Computed values

cubic Ta in Fm-3m / PBE / density of states within about 0.2 eV of the Fermi level: 1.231 states/eV per atom / mean Fermi velocity: 5.498 10⁵ m/s
tetragonal sodium tin phosphide NaSnP in P4/nmm / revPBE / density of states within about 0.2 eV of the Fermi level: 0.467 states/eV per atom